compound, space group, case, functional, remark, result
PbSnRh6, Cmmm, -, r²SCAN, -, vt (polycrystal) 2.463 km/s; Debye temperature ΘD from the average sound velocity 330.5 K
ordered Cd0.75Zn0.25S0.125Se0.875, P3m1, "neutral S interstitial, 48-atom cell, from the pure elements", r²SCAN+D3(BJ)-ATM, doubtful: it includes the strain energy of another functional's geometry, ΔEf 0.78 eV